Task: estimate the r2SCAN + spin-orbit coupling result for MoPt9Al2 in P4/mmm.
Answer: Mo orbital magnetic moment (spin quantization axis along c) 0.032 μ_B and μ_orb of Mo (spins ∥ a) 0.019 μ_B

Task: estimate the r2SCAN + spin-orbit coupling result for Hf6Co5Cu in Immm.
Answer: Cu orbital moment for magnetization along the b axis 0.012 μ_B

Task: estimate the r2SCAN result for Eu5Re2O12 in C2/m.
Answer: avg. Bader charge (Eu) 1.97 e, avg. Bader charge (Re) 2.50 e and avg. Bader charge (O) -1.24 e

Q: What does r2SCAN + spin-orbit coupling give for GdZnPO in R-3m?
A: The μ_orb of Gd (spins ∥ a) is 0.018 μ_B and the orbital moment per Gd atom for M ∥ [0.50 1 −0.26] is 0.017 μ_B.

Task: estimate the r2SCAN + spin-orbit coupling result for V5Se4S4 in C2/m.
Answer: magnetic anisotropy energy (MAE) 0.028 meV per magnetic atom

Q: What does r2SCAN + spin-orbit coupling give for CrNiIr in Imm2?
A: The MCA constant is 5.00 MJ/m³ and the magnetic anisotropy energy (MAE) is 1.2 meV per magnetic atom.

Q: What does r2SCAN + spin-orbit coupling give for BaAgNbS4 in P2_1/m?
A: The σ/τ (undoped, 900 K) is 5.1e-05 ×10¹⁸ per Ω m s.

Task: estimate the r2SCAN+rVV10 result for TeOF2 in P2_1.
Answer: rms displacement of Te along the a axis at 298 K 0.113 Å, r.m.s. amplitude of vibration of tellurium parallel to the b axis at 298 K 0.105 Å, root-mean-square displacement of tellurium along the c axis at 298 K 0.110 Å, rms displacement of O along the a axis at 298 K 0.140 Å, r.m.s. amplitude of vibration of oxygen parallel to the b axis at 298 K 0.113 Å and root-mean-square displacement of oxygen along the c axis at 298 K 0.130 Å

Task: estimate the r2SCAN result for Y4Co in Fdd2.
Answer: EFG V_zz (Co) -1.34 ×10²¹ V/m², Co quadrupolar asymmetry parameter η_Q 0.80, magnitude of the Co quadrupole coupling constant 13.6 MHz and highest ν_NQR(Co) 2.72 MHz

Task: estimate the r2SCAN+rVV10 result for Fm-3m Pt(100) on Pnnm PtGe2(101) (remark: the work of separation and contact potential missed their lab checks).
Answer: junction contact potential 1.25 eV

Q: What does r2SCAN + spin-orbit coupling give for MgCo2IrC in P4/mmm?
A: The Co orbital magnetic moment (spin quantization axis along c) is 0.009 μ_B, the C orbital magnetic moment (spin quantization axis along c) is 0.006 μ_B, the μ_orb of Co (spins ∥ a) is 0.032 μ_B and the μ_orb of C (spins ∥ a) is -0.001 μ_B.

Task: estimate the r2SCAN + spin-orbit coupling result for Rb2GdYS4 in P-3m1.
Answer: MCA constant 0.011 MJ/m³ and magnetic anisotropy energy (MAE) 0.015 meV per magnetic atom